With transition-state theory on rev-vdW-DF2//r2SCAN+rVV10 (no better than guessing on published processes), we obtain for the initial uptake of MoO2Cl2 after the inhibitor 3-hexyne (100 Pa; a full layer wherever it stays) on clean tungsten (110) versus OH-terminated amorphous HfO2 (6.7 OH/nm²) (precursor pressure at the surface 10 Pa) (remark: this method missed its lab check on sticking probabilities; first steps on ideal surfaces, not a film's selectivity; one patch of a glass that a learned potential made; this approach missed its lab check on selectivity; uptake on W(110) is rough) a log10 of the uptake rate on W(110) over that on HfO2 (250 °C) of -6.7, a log10 of the uptake rate on W(110) over that on HfO2 (400 °C) of -6.1 and a log10 of the uptake rate on W(110) over that on HfO2 (550 °C) of -5.5.